Computed values

Compound & Space group & System & Method & Remark & Result \\
\hline
h-BN & P6$_3$/mmc & O-vacancy pair ($\mathrm{O_{N}}$–$\mathrm{V_{B}}$), at the measured lattice, charge 0, spin 1, about C2v symmetry, nucleus: N with 2 B at 1.40 Å, with the most spin, mean of 2 alike & DD-PBE0 on HSE06 geometries & - & isotropic hyperfine parameter A$_{iso}$ of ¹⁴N 38.1 MHz; dipolar hyperfine coupling T of ¹⁴N (A∥ = A$_{iso}$ + 2T) 20.7 MHz; C$_Q$(¹⁴N) 4.50 MHz; ∫(ρ↑ − ρ↓) dV over the atom's Voronoi cell 0.852 electrons \\
wurtzite GaN & P63mc & Be on Ga's site next to a vacancy of N, charge +1, spin 1/2, about C3v symmetry, nucleus: N with 1 Be at 1.71 Å and 3 Ga at 1.94 to 1.97 Å, 3.3 Å from the atom with the most spin, mean of 3 alike & DD-PBE0 on HSE06 geometries & this charge is never the stable one & isotropic hyperfine parameter A$_{iso}$ of ¹⁴N 1.50 MHz; dipolar hyperfine coupling T of ¹⁴N (A∥ = A$_{iso}$ + 2T) 0.35 MHz; C$_Q$(¹⁴N) -0.83 MHz; ∫(ρ↑ − ρ↓) dV over the atom's Voronoi cell 0.007 electrons \\
wurtzite AlN & - & Y-vacancy pair ($\mathrm{Y_{Al}}$–$\mathrm{V_{Al}}$), charge -2, spin 1/2, about Cs symmetry, nucleus: N with 3 Al at 1.86 Å, with the most spin & r²SCAN on HSE06 geometries & in a test radical the isotropic part was over 25% off the all-electron value & isotropic hyperfine parameter A$_{iso}$ of ¹⁴N 46.8 MHz; dipolar hyperfine coupling T of ¹⁴N (A∥ = A$_{iso}$ + 2T) 35.4 MHz \\
ferroelectric orthorhombic HfO$_2$ & - & C-N pair ($\mathrm{C_{O}}$–$\mathrm{N_{O}}$), charge 0, spin 1/2, on the O site with 4 Hf at a mean 2.18 Å and the O site with 4 Hf at a mean 2.18 Å, about C1 symmetry, nucleus: N with 1 C at 1.45 Å and 4 Hf at 2.13 to 2.53 Å, part of the defect, 1.45 Å from the atom with the most spin & PBEsol on HSE06 geometries & the electron may be partly the host's own & isotropic hyperfine parameter A$_{iso}$ of ¹⁴N 1.23 MHz; dipolar hyperfine coupling T of ¹⁴N (A∥ = A$_{iso}$ + 2T) 7.36 MHz; ∫(ρ↑ − ρ↓) dV over the atom's Voronoi cell 0.159 electrons \\
zinc-blende InP & - & N-O pair ($\mathrm{N_{P}}$–$\mathrm{O_{P}}$), charge 0, spin 1/2, about Cs symmetry, nucleus: N with 4 In at 2.23 to 2.25 Å, part of the defect, 2.25 Å from the atom with the most spin & DD-PBE0 on HSE06 geometries & - & isotropic hyperfine parameter A$_{iso}$ of ¹⁴N 44.4 MHz; dipolar hyperfine coupling T of ¹⁴N (A∥ = A$_{iso}$ + 2T) 3.31 MHz; C$_Q$(¹⁴N) -0.29 MHz; ∫(ρ↑ − ρ↓) dV over the atom's Voronoi cell 0.089 electrons \\
β-Si$_3$N$_4$ & P6$_3$/m & Mg-O pair ($\mathrm{Mg_{Si}}$–$\mathrm{O_{i}}$), charge -1, spin 1/2, about Cs symmetry, nucleus: N with 2 Si at 1.64 to 1.65 Å and 1 Mg at 1.91 Å, 3.89 Å from the atom with the most spin & r²SCAN on HSE06 geometries & in a test radical the isotropic part was over 25% off the all-electron value & isotropic hyperfine parameter A$_{iso}$ of ¹⁴N 2.74 MHz; dipolar hyperfine coupling T of ¹⁴N (A∥ = A$_{iso}$ + 2T) 0.95 MHz \\
4H-SiC & - & Mg-N pair ($\mathrm{Mg_{Si}}$–$\mathrm{N_{C}}$), 4H polytype, charge 0, spin 1/2, on the hexagonal site of C and the quasi-cubic site of Si, about C1 symmetry, nucleus: N with 3 Si at 1.82 to 1.83 Å and 1 Mg at 2.07 Å, part of the defect, 3.48 Å from the atom with the most spin & HSE & - & isotropic hyperfine parameter A$_{iso}$ of ¹⁴N -0.02 MHz; dipolar hyperfine coupling T of ¹⁴N (A∥ = A$_{iso}$ + 2T) 0.57 MHz; C$_Q$(¹⁴N) -2.18 MHz; quadrupolar asymmetry parameter η$_Q$ 0.08; ∫(ρ↑ − ρ↓) dV over the atom's Voronoi cell 0.007 electrons; p-orbital spin population in the atom's PAW sphere 0.006 electrons \\
Si2N2O & Cmc21 & B on Si's site next to N on O's site, charge 0, spin 1, about C1 symmetry, nucleus: N with 1 B at 1.59 Å and 1 Si at 1.80 Å, part of the defect and with the most spin & HSE & - & isotropic hyperfine parameter A$_{iso}$ of ¹⁴N 24.9 MHz; dipolar hyperfine coupling T of ¹⁴N (A∥ = A$_{iso}$ + 2T) -20.3 MHz; C$_Q$(¹⁴N) -3.58 MHz; quadrupolar asymmetry parameter η$_Q$ 0.06; ∫(ρ↑ − ρ↓) dV over the atom's Voronoi cell 1.608 electrons; spin-up minus spin-down s occupation in the atom's PAW sphere 0.038 electrons \\